Calculated properties

Formula & Case & Functional & Remark & Result \\
\hline
Pt_4 on clean GaN(10-10) & lowest total energy among the structures sampled, no cluster-surface reaction & HSE06+D3(BJ)//r²SCAN+rVV10 & the same calculation in r2SCAN+rVV10 missed its lab check & binding energy per atom against isolated adatoms (positive if bound) 0.59 eV; binding energy per atom against free atoms (positive if bound) 4.40 eV; energy to split into adsorbed clusters of 2 and 2 atoms 1.48 eV \\
methyl-terminated OSG (SiCOH) with Me/Si = 1.0 (Si22C22O33H66 cell) & one N2 molecule, energetically preferred site in one glass model, centered 2.29 Å from the nearest atom of the unperturbed network, closest approach N–H at 2.69 Å & rev-vdW-DF2 on r²SCAN+rVV10 geometries & not checked against measurements; the glass is a bond-switching model & solution energy (from the free gas, negative if bound) -0.18 eV \\
amorphous In-Ga oxide (In:Ga = 1:2) & hydroxyl's O at interstitial H (charge +1) & HSE06 ΔSCF on r²SCAN geometries & a learned potential made the glass; without the cell's charged background, about 0.2 eV higher per unit of positive charge; some sites include a lasting rearrangement of the glass & core-level O 1s binding-energy shift (relative to its element's mean in the defect-free film, mean over 8 sites) 1.05 eV; core-level O 1s binding-energy shift (relative to its element's mean in the defect-free film, lowest of 8 sites) 0.60 eV; core-level O 1s binding-energy shift (relative to its element's mean in the defect-free film, highest of 8 sites) 1.61 eV \\
4H-SiC & Ti at an interstitial site, global-minimum configuration found for each charge state & HSE06 & not checked against measurements & change in formation energy at a hydrostatic volume change of -1.5% (charge +2, Fermi level at the valence band top) 268 meV; change in formation energy at a hydrostatic volume change of +1.5% (charge +2, Fermi level at the valence band top) -259 meV; change in formation energy at -2% biaxial strain in the (001) plane (charge +2, Fermi level at the valence band top) 929 meV; change in formation energy at +2% biaxial strain in the (001) plane (charge +2, Fermi level at the valence band top) -526 meV; change in formation energy at -1% strain under uniaxial stress along [100] in the most favourable orientation (charge +2, Fermi level at the valence band top) 282 meV; change in formation energy at +1% strain under uniaxial stress along [100] in the most favourable orientation (charge +2, Fermi level at the valence band top) -73 meV \\
SiH2N(CH3)2(a) → SiHN(CH3)2(a) + H(a) on the Mo(110) facet & - & harmonic transition-state theory on RPBE//rev-vdW-DF2 & - & log10 of the forward rate constant in s⁻¹ (200 °C) 11.8; log10 of the forward rate constant in s⁻¹ (300 °C) 12.1; log10 of the forward rate constant in s⁻¹ (400 °C) 12.3; log10 of the backward rate constant in s⁻¹ (300 °C, per site at unit coverages) 3.7 \\
a regular Si-N bond near the interface of Si2N2O on Si(001) & 2.2 Å into the amorphous Si2N2O from interface 1, total charge 0, reaction: Si-N + H2 → Si-H + H-N & r2SCAN & one path at one site in one model; not checked against measurements & energy of the initial state relative to the neutral site alone and H2 in the gas 0.75 eV; energy of the transition state relative to the neutral site alone and H2 in the gas 1.60 eV; energy of the final state relative to the neutral site alone and H2 in the gas -0.08 eV \\
an isolated pair of neutral Ar and Ni atoms & lowest electronic state found, classical scattering by the repulsive part of the potential, by centre-of-mass energy & scalar-relativistic r²SCAN & not checked against measurements & momentum-transfer cross section (at 100 eV) 3.00 Å²; momentum-transfer cross section (at 300 eV) 1.80 Å²; momentum-transfer cross section (at 1000 eV) 0.969 Å²; momentum-transfer cross section (at 3000 eV) 0.465 Å² \\
the gas-phase dissociative ionization e⁻ + TeI3 → TeI2⁺ + I + 2 e⁻ & - & ωB97M-V//ωB97X-D3(BJ) & not checked against measurements & thermochemical threshold energy at 0 K 8.66 eV \\